According to DFT (r2SCAN), BaGdCo2O5 in P4/mmm has a largest atom-resolved magnetic moment of 6.89 μ_B, a μ_0M_s of 0.00 T, an abs((N_↑ − N_↓)/(N_↑ + N_↓)) at EF of 0.00 % and a min(E_non-FM) − EFM of -136 meV per magnetic atom. At the r²SCAN+D4 level, monoclinic HfZrSeS5 in No. 6 shows a net magnetic moment μ of 0.00 μB/atom. According to r²SCAN+U with the gap of HSE06, with independent particles, triclinic CuV2O6 in No. 2 has an optical constant k of the film at 248 nm of 0.81 and a n (film, λ = 248 nm) of 3.01. According to DFT (r2SCAN), MgCr2Se4 in C2/m has a K0 of 61 GPa. At the PBE0 level, orthorhombic CaPbO3 shows a calculated smallest direct gap of 2.45 eV, a calculated Eg (with SOC) of 2.43 eV, a mass per unit volume of 7.25 g/cm3 and an energy relative to competing phases of 25 meV/atom. According to DFT (r2SCAN), orthorhombic Ba2Y2O5 in No. 55 has an a-axis lattice thermal conductivity at 300 K (r2SCAN, phonon BTE) of 2.47 W/(m K), a κ_lat,b (300 K, BTE, r2SCAN) of 2.23 W/(m K), a r2SCAN BTE lattice thermal conductivity along c at 300 K of 2.55 W/(m K), a phonon mean-free-path at a normalised accumulated thermal conductivity of 0.5 at 300 K (Peierls–Boltzmann equation, r²SCAN) of 21.1 nm, a κL (avg., isotopically pure, 300 K, r2SCAN-BTE) of 2.42 W/(m K) and a four-phonon scattering fraction for heat-carrying modes at 300 K from the Boltzmann transport equation with r2SCAN of 6.8 %. At the DFT (r2SCAN) level, orthorhombic BaCaSi in No. 62 shows a calculated EP at the smallest direct gap of 0.82 eV. According to DFT (r2SCAN), trigonal La3Ga5ZrO14 in No. 150 has a largest squared coupling factor of the longitudinal thickness mode of 0.2 %, a maximum longitudinal piezoelectric strain coefficient of 2.4 pC/N, a piezoelectric coefficient e33 along the direction of its maximum of 0.22 C/m2, a maximum effective transverse piezoelectric coefficient e31,f of 0.44 C/m2, a maximum longitudinal piezoelectric voltage coefficient of 13.8 mV m/N and a highest thin-film figure of merit for energy harvesting (e31,f²/ε) of 1.1 GPa.